Simulation summary

| Crystal | Space group | Case | Theory | Result |
|---|---|---|---|---|
| InAl5PAs5 | P3m1 | - | r²SCAN | lattice constant a 4.026 Å; lattice constant c 19.93 Å; density 3.889 g/cm³; mean distance to the nearest neighbour 2.464 Å |
| Sb4S3Se2Te | P3m1 | under uniaxial strain of -1.5% in the [1-100] direction | HSE06+D3 | lattice constant a 3.935 Å; lattice constant c 19.75 Å; density 5.393 g/cm³; mean distance to the nearest neighbour 2.761 Å; shortest distance from S to its first shell of neighbours 2.618 Å; longest distance from S to its first shell of neighbours 2.901 Å |
| C18H4I4N4S4 | P-1 | - | r²SCAN+rVV10 | lattice constant a 6.712 Å; lattice constant b 8.142 Å; lattice constant c 10.42 Å; density 2.831 g/cm³; mean distance to the nearest neighbour 1.415 Å; shortest distance from N to its first shell of neighbours 1.301 Å |
| NaInS2 | I-42d | - | r²SCAN | lattice constant a 6.478 Å; lattice constant c 10.07 Å; density 3.175 g/cm³; mean distance to the nearest neighbour 2.545 Å |
| Sc2Al3SiGe | P-1 | - | r²SCAN | lattice constant a 5.222 Å; lattice constant b 7.530 Å; lattice constant c 7.531 Å; density 3.735 g/cm³; mean distance to the nearest neighbour 2.573 Å; shortest distance from Ge to its first shell of neighbours 2.399 Å |
| InGa4P3Sb2 | Imm2 | -0.8% uniaxial strain along [001] | HSE | lattice constant a 4.099 Å; lattice constant b 4.124 Å; lattice constant c 28.97 Å; density 4.952 g/cm³; mean distance to the nearest neighbour 2.469 Å; shortest distance from In to its first shell of neighbours 2.546 Å |
| Ru7Pt | Fmm2 | -1% uniaxial strain along [010] | r²SCAN | lattice constant a 5.445 Å; lattice constant b 8.513 Å; lattice constant c 9.439 Å; density 13.70 g/cm³; mean distance to the nearest neighbour 2.632 Å; shortest distance from Ru to its first shell of neighbours 2.626 Å |
| AgAu3Al4O8 | Imm2 | - | r²SCAN | lattice constant a 2.895 Å; lattice constant b 24.48 Å; lattice constant c 5.011 Å; density 8.742 g/cm³; mean distance to the nearest neighbour 1.961 Å |